Simulation summary

Task: estimate the LDA result for tetragonal intermetallic ZrNbFe in P4/mmm, tetragonal (1 + 1 superlattice).
Answer: volume 16 Å³/atom